Calculated properties

Sc5Rh6Al [Immm] / r²SCAN / Sc–Rh nearest-neighbor distance 2.67 Å / Rh–Al nearest-neighbor distance 2.71 Å
rhombohedral BaLi3NaB6O12 [R-3] / r²SCAN / B–O nearest-neighbor distance 1.34 Å / Li–O nearest-neighbor distance 1.88 Å / Na–O nearest-neighbor distance 2.29 Å / Ba–O nearest-neighbor distance 2.76 Å
hexagonal ZnZr5Si3 [P63/mcm] / r²SCAN / Zr–Zn nearest-neighbor distance 2.70 Å / Zr–Si nearest-neighbor distance 2.79 Å / nearest-neighbour Zr–Zr distance 2.83 Å
Rb3LiZn2F9 [P-3m1] / r²SCAN / Zn–F nearest-neighbor distance 1.95 Å / Li–F nearest-neighbor distance 2.12 Å / Rb–F nearest-neighbor distance 2.85 Å
CsMg2Zn2P3 [Pmmm] / r²SCAN / Zn–P nearest-neighbor distance 2.40 Å / Mg–P nearest-neighbor distance 2.51 Å / Cs–P nearest-neighbor distance 3.81 Å
tetragonal Y4AsS3 [I4/mmm] / r²SCAN / Y–S nearest-neighbor distance 2.79 Å / Y–As nearest-neighbor distance 2.80 Å
Nb3Mn2Zn [P4/mmm] / r²SCAN / Nb–Mn nearest-neighbor distance 2.63 Å / Nb–Zn nearest-neighbor distance 2.80 Å
monoclinic VPbNaO5 [C2/c] / r²SCAN / V–O nearest-neighbor distance 1.71 Å / Pb–O nearest-neighbor distance 2.05 Å / Na–O nearest-neighbor distance 2.26 Å
monoclinic Co7Fe3 [C2/m] / r²SCAN / nearest-neighbour Co–Co distance 2.43 Å / Fe–Co nearest-neighbor distance 2.43 Å
tetragonal NiTa4Si [P4/mcc] / r²SCAN / nearest-neighbour Ni–Ni distance 2.45 Å / nearest-neighbour Si–Si distance 2.45 Å / Ta–Ni nearest-neighbor distance 2.60 Å
rhombohedral Zn17MnSc [R3m] / r²SCAN / nearest-neighbour Zn–Zn distance 2.46 Å / Mn–Zn nearest-neighbor distance 2.85 Å / Sc–Zn nearest-neighbor distance 3.05 Å
SrLuCuSeS2 [Cmcm] / r²SCAN / Cu–S nearest-neighbor distance 2.30 Å / Cu–Se nearest-neighbor distance 2.46 Å / Lu–S nearest-neighbor distance 2.70 Å / Sr–S nearest-neighbor distance 3.07 Å
orthorhombic Sn3Mg2 [Imma] / r²SCAN / nearest-neighbour Sn–Sn distance 2.99 Å / Mg–Sn nearest-neighbor distance 3.00 Å
tetragonal CoMgY2C [P4/mmm] / r²SCAN / Co–C nearest-neighbor distance 1.84 Å / Y–C nearest-neighbor distance 2.54 Å / Y–Mg nearest-neighbor distance 3.14 Å
rhombohedral PdAgSe2 [R-3m] / r²SCAN / Pd–Se nearest-neighbor distance 2.58 Å / Ag–Se nearest-neighbor distance 2.82 Å
monoclinic NaK3Rb2F6 [C2/m] / r²SCAN / Na–F nearest-neighbor distance 2.42 Å / K–F nearest-neighbor distance 2.59 Å / Rb–F nearest-neighbor distance 2.74 Å